First-principles data

PBEsol on HSE06 geometries run on 4H-SiC, O interstitial (O_i), 4H polytype, charge +1, spin 1/2, about Cs symmetry, nucleus: Si with 4 C at 1.86 to 1.89 Å, 4.41 Å from the atom with the most spin, mean of 2 alike finished: net spin within the atom's Voronoi cell = 0.009 electrons